Simulation summary

reactant complex of the gas-phase ligand exchange VOCl3 + Al(N(CH3)2)3 → VO(N(CH3)2)Cl2 + Al(N(CH3)2)2Cl, singlet state
functional: ωB97X-D3(BJ)
separation of the aluminum and chlorine atoms between which the reaction forms a bond: 3.47 Å
Mayer bond order for the aluminum–chlorine bond established in the course of the reaction: 0.00